- TiZrSi2 (Pmc21): MACE-MPA-0 (machine-learned potential) lowest zone-center optical phonon frequency (negative if imaginary) 126.2 1/cm
- KMo2AgC2 (P-6m2), -1.5% uniaxial strain along [0001]: GGA-PBE density of electronic states g(E) within roughly 0.2 eV on either side of the Fermi level 0.607 states/eV per atom, elastic strain energy 2.180 meV/atom, uniaxial stress σ (positive in tension) -2.609 GPa
- Na2TaNbO6 (R-3): SevenNet-l3i5 (machine-learned potential) (remark: without LO-TO splitting) ω_max(Γ) 888 1/cm
- MgSnS3 (P1): AM05 (remark: doubtful) conduction-band effective mass 0.16 m0